Compound	System	Functional	Remark	Core-level C 1s binding-energy shift (relative to C bonded to 3 H and C in gaseous Hf(MeCp)2Me(OMe)) [eV]
hydroxylated m-HfO2(-111) with terminal and bridging OH coverages of 2.3 and 2.3 nm⁻²	C atom (in C8H13HfO; bonded to 3 H and C) of the adsorbed product of the step O-H* + Hf(MeCp)2Me(OMe) → O-Hf(MeCp)Me(OMe)* + MeCpH, adsorbed at a surface density of 0.76 × 10¹⁴ per cm²	HSE06 ΔSCF on r2SCAN+rVV10 geometries	not checked against measurements; the product may have lower forms	-0.30